Computed values

Q: What does LAK on r²SCAN geometries give for an O atom (bonded to 3 In; 2.73 Å from the defect) at interstitial H (charge +1; as a hydroxyl; nearest metals Ga at 2.3 Å, In at 2.7 Å, In at 2.8 Å, Ga at 2.8 Å and In at 3.0 Å) in amorphous InGaZnO4 (a-InGaZnO4) (remark: such values missed their lab check; a learned potential made the glass)?
A: The electric quadrupole coupling constant C_Q of the O-17 nucleus is 4.82 MHz.

Q: What does r²SCAN+rVV10 give for the etch step (*O)SiF3 + CH3F(g) → *OCH3 + SiF4(g) (CH3F breaking the last Si-O back bond; once the site has reacted with 1 HF) on amorphous SiO2 with 4.1 F per nm² (at the Si that starts bonded to F at 1.56, F at 1.57, F at 1.57 and O at 1.61 Å, whose 1.61 Å bond breaks, 1.45 nm² cell) (remark: one patch of a glass that a learned potential made; one site of one small amorphous model; the surface is metastable, as it has a lower form)?
A: The equilibrium length of the product's new O-C bond is 1.43 angstrom.